Within r2SCAN+rVV10, a 4-atom Ir cluster on α-cristobalite SiO2(101) with 4.9 single silanols per nm² (lowest form found, unreacted with the surface) (remark: this method missed its lab check; rests on an intact structure that is metastable against reacting with the surface) is found to have an E_form per atom (vs. bulk metal) of 3.69 eV, an Eb = (E_slab + n E_atom − E_cluster/slab)/n of 3.89 eV and a fragmentation energy, N → 2 + 2 atoms, both fragments adsorbed of 4.16 eV. Within r2SCAN+rVV10, a 3-atom Cu cluster on Si0.5Ge0.5(100)-(2×1), with one H on each dimer atom (lowest form found, unreacted with the surface) (remark: this method missed its lab check; rests on an intact structure that is metastable against reacting with the surface; the flat form isn't level) is found to have an E_form per atom (vs. bulk metal) of 1.50 eV and an Eb = (E_slab + n E_atom − E_cluster/slab)/n of 2.64 eV. a supported Mo_3 cluster on (2×1) Si(100) with a non-alternating NH2/H termination (one of each per dimer, NH2 on one side of the row only) (lowest-energy configuration found, surface reaction allowed) was studied in r2SCAN+rVV10 (remark: this method missed its lab check; an atom lies within the surface; it reacts with the surface, and a lower structure may well be missing), where its E_form per atom (vs. bulk metal) equals 2.02 eV and its Eb = (E_slab + n E_atom − E_cluster/slab)/n equals 3.96 eV. Within rev-vdW-DF2, the Mo cluster of 2 atoms on the hydroxylated α-Al2O3(0001) surface, with 15.3 bridging OH per nm² (minimum-energy configuration found, non-reacted with the surface) (remark: the same calculation in r2SCAN+rVV10 missed its lab check) is found to have an E_form per atom (vs. bulk metal) of 3.91 eV and an Eb = (E_slab + n E_atom − E_cluster/slab)/n of 2.85 eV. Within r2SCAN+rVV10, Co_4 cluster adsorbed on Cu(100) (minimum-energy configuration found, non-reacted with the surface) (remark: this method missed its lab check; the reference is hcp Co, though this method puts fcc lower) is found to have an E_form per atom (vs. bulk metal) of 1.04 eV. a supported Ir_6 cluster on a single layer of MoSe2 (minimum-energy configuration found, non-reacted with the surface) was studied in GGA-PBEsol (remark: the same calculation in r2SCAN+rVV10 missed its lab check), where its E_form per atom (vs. bulk metal) equals 2.91 eV, its Eb = (E_slab + n E_atom − E_cluster/slab)/n equals 5.46 eV and its fragmentation energy, N → 3 + 3 atoms, both fragments adsorbed equals 4.01 eV. Within GGA-PBEsol, an adsorbed tungsten cluster of 3 atoms on the clean Ti-terminated TiN(111) surface (minimum-energy configuration found, non-reacted with the surface) (remark: the same calculation in r2SCAN+rVV10 missed its lab check; includes a change of the slab's own moment; the slab's magnetism may be an artefact) is found to have an E_form per atom (vs. bulk metal) of 1.76 eV and an Eb = (E_slab + n E_atom − E_cluster/slab)/n of 7.38 eV. Rh ad-cluster of 6 atoms on a freestanding MoS2 sheet one layer thick, lacking one in 16 of its top S atoms (minimum-energy configuration found, non-reacted with the surface) was studied in GGA-PBEsol (remark: the same calculation in r2SCAN+rVV10 missed its lab check; rests on an intact structure that is metastable against reacting with the surface), where its E_form per atom (vs. bulk metal) equals 1.68 eV and its Eb = (E_slab + n E_atom − E_cluster/slab)/n equals 5.00 eV. Within r2SCAN+rVV10, a supported Co_6 cluster on a single layer of WSe2 (minimum-energy configuration found, non-reacted with the surface) (remark: this method missed its lab check; rests on an intact structure that is metastable against reacting with the surface; the reference is hcp Co, though this method puts fcc lower) is found to have an E_form per atom (vs. bulk metal) of 2.14 eV. Ru5 cluster adsorbed on the clean (-111) surface of monoclinic ZrO2 (minimum-energy configuration found, non-reacted with the surface) was studied in GGA-PBEsol (remark: the same calculation in r2SCAN+rVV10 missed its lab check), where its E_form per atom (vs. bulk metal) equals 2.56 eV, its Eb = (E_slab + n E_atom − E_cluster/slab)/n equals 5.21 eV and its fragmentation energy, N → 3 + 2 atoms, both fragments adsorbed equals 3.58 eV. Within GGA-PBEsol, a 2-atom Ru cluster on bare Ge(100), with buckled dimers (p(2×2)) (lowest form found, including any reaction with the surface) (remark: the same calculation in r2SCAN+rVV10 missed its lab check; an atom lies within the surface; it reacts with the surface, and a lower structure may well be missing) is found to have an E_form per atom (vs. bulk metal) of 1.41 eV and an Eb = (E_slab + n E_atom − E_cluster/slab)/n of 6.36 eV. Within GGA-PBEsol, a supported W_3 cluster on bare α-MoO3(010) (minimum-energy configuration found, non-reacted with the surface) (remark: the same calculation in r2SCAN+rVV10 missed its lab check; may include a change of the surface itself; an atom lies within the surface; rests on an intact structure that is metastable against reacting with the surface) is found to have an E_form per atom (vs. bulk metal) of 1.32 eV and an Eb = (E_slab + n E_atom − E_cluster/slab)/n of 7.83 eV. Within r2SCAN+rVV10, Pd_6 on clean AlN(10-10) (minimum-energy configuration found, non-reacted with the surface) (remark: this method missed its lab check; a larger cell may hold a lower, longer shape; this method wrongly makes the bulk metal magnetic) is found to have an E_form per atom (vs. bulk metal) of 0.82 eV. Ir_3 on clean RuO2(110) (minimum-energy configuration found, non-reacted with the surface) was studied in GGA-PBEsol (remark: the same calculation in r2SCAN+rVV10 missed its lab check; the slab's magnetism may be an artefact), where its E_form per atom (vs. bulk metal) equals 2.50 eV and its Eb = (E_slab + n E_atom − E_cluster/slab)/n equals 5.87 eV. Within RPBE, Pd_5 cluster adsorbed on Ta(110) (minimum-energy configuration found, non-reacted with the surface) (remark: the same calculation in r2SCAN+rVV10 missed its lab check; this method wrongly makes the bulk metal magnetic) is found to have an E_form per atom (vs. bulk metal) of -1.27 eV. Within GGA-PBEsol, a cluster of 6 Ru atoms on the clean (100) surface of distorted cubic TaN (minimum-energy configuration found, non-reacted with the surface) (remark: the same calculation in r2SCAN+rVV10 missed its lab check; a larger cell may hold a lower, longer shape; a soft, vacancy-free slab, unlike the real crystal) is found to have an E_form per atom (vs. bulk metal) of 1.59 eV, an Eb = (E_slab + n E_atom − E_cluster/slab)/n of 6.17 eV, a fragmentation energy, N → 4 + 2 atoms, both fragments adsorbed of 1.60 eV and a fragmentation energy, N → 3 + 3 atoms, both fragments adsorbed of 1.39 eV. Within rev-vdW-DF2, Ta6 cluster adsorbed on the clean (-111) surface of monoclinic HfO2 (minimum-energy configuration found, non-reacted with the surface) (remark: the same calculation in r2SCAN+rVV10 missed its lab check) is found to have an E_form per atom (vs. bulk metal) of 2.16 eV, an Eb = (E_slab + n E_atom − E_cluster/slab)/n of 6.10 eV and a fragmentation energy, N → 3 + 3 atoms, both fragments adsorbed of 2.82 eV. Pd_6/(2×2)-O/Ru(0001) (θ_O = 0.25 ML, O at hcp sites) (minimum-energy configuration found, non-reacted with the surface) was studied in r2SCAN+rVV10 (remark: this method missed its lab check; a larger cell may hold a lower, longer shape; rests on an intact structure that is metastable against reacting with the surface; the slab's magnetism may be an artefact; this method wrongly makes the bulk metal magnetic), where its E_form per atom (vs. bulk metal) equals 0.52 eV.